Calculated properties

In substituting for Sn (site 2 of 2) in Sn3GeO8 in C222 (1 in 9) was studied in PBEsol, where its total spin moment per cell equals 1 μB and its maximum local spin moment equals 0.101 μB. A (101) slab of Zr4In2N in I41/amd (slab thickness = 8.7 Å) was studied in HISS, where its DOS near EF (about ±0.2 eV) equals 0.612 states/eV per atom. A (110) slab of Cr4Ga in I4/m (slab thickness = 9.0 Å) was studied in PBEsol, where its specific surface energy equals 3.65 J/m^2. A (110) slab of Mg2AuAg in Fm-3m (slab thickness = 4.6 Å) was studied in PBEsol, where its vacuum work function equals 3.84 eV. In2Te5(I) was studied in GW (G0W0 from r2SCAN), where its calculated largest eigenvalue gap in the neighborhood of the Fermi level equals 1.423 eV and its calculated highest occupied to lowest unoccupied eigenvalue gap equals 1.423 eV. Within SevenNet-l3i5 (machine-learned potential), a neutral missing As atom in Ba2Au2SnAs in P-6m2 (supercell size: 24 atoms, reference: pure elements) is found to have a defect formation enthalpy ΔHf of 1.44 eV. A (110) slab of Ti2GeO6 in C2/c (slab thickness = 7.7 Å) was studied in HSE06, where its calculated Eg^dir equals 5.427 eV. Within PBEsol, the (100) surface of HfZr2TiO8 in Imm2 (10.1 Å film) (remark: doubtful: a label or description may not fit the structure that was computed) is found to have a CBM depth below vacuum of 5.18 eV.